Compound, Space group, System, Theory, Remark, Result
RhSi, "P213, cubic", "(100) slab, B20 structure, 18.7 Å slab, relaxed in the 1×1 cell, cut between atomic planes 1.43 Å apart, with Rh and Si outermost on both sides, for the outermost Rh atom", r²SCAN, -, outward relaxation relative to the bulk-terminated position -0.13 Å; lateral displacement relative to the bulk-terminated position 0.09 Å; Bader effective charge Q -0.88 e; d_min(Rh-Si) 2.398 Å
BaTiO3, "P4mm, tetragonal", "(001) slab, tetragonal perovskite structure, 16.5 Å slab, relaxed in the 1×1 cell, cut between atomic planes 1.97 Å apart, with O outermost on one side and Ba on the other, on the side cut with O outermost, for the Ti atom 0.17 Å below the outermost atom", r²SCAN, "in r2SCAN the structure is unstable, or nearly so, even before it's strained; may depend on the slab's thickness", outward relaxation relative to the bulk-terminated position -0.08 Å; lateral displacement relative to the bulk-terminated position 0.08 Å; Bader effective charge Q 2.25 e; d_min(Ti-O) 1.845 Å
CuPd, "Pm-3m, cubic", "(100) slab, slab thickness 17.9 Å, surface cell 1×1, ions relaxed, plane spacing d = 1.49 Å at the cut, as-cut terminations Cu and Pd, Cu side, Pd atom at depth 1.41 Å (outermost atom at 0)", r²SCAN, -, outward relaxation relative to the bulk-terminated position 0.02 Å; lateral displacement relative to the bulk-terminated position 0.00 Å; Bader effective charge Q -0.29 e; d_min(Pd-Cu) 2.534 Å
WSi2, -, "[001] step on the (110) surface, C11b structure, unreconstructed single-layer step on the vicinal (320) surface, 11.3 Å terraces, averaged over W atoms with 8 neighbours within 3.13 Å", GGA-PBEsol, -, z − z_bulk (z along the outward normal of the vicinal surface) -0.11 Å; mean bond-length relaxation (d − d_bulk)/d_bulk -1.1 %; εd − EF (occupied states only) -2.38 eV
Ru, "Fm-3m, cubic", "(311) slab, slab thickness 16.0 Å, relaxed 1×1 surface cell, interlayer spacing at the cut 1.14 Å, Ru at a depth of 0.99 Å from the outermost atom", r²SCAN, r2SCAN probably overstates the clean faces' magnetism, outward relaxation relative to the bulk-terminated position 0.00 Å; lateral displacement relative to the bulk-terminated position 0.03 Å; Bader effective charge Q -0.01 e; d_min(Ru-Ru) 2.574 Å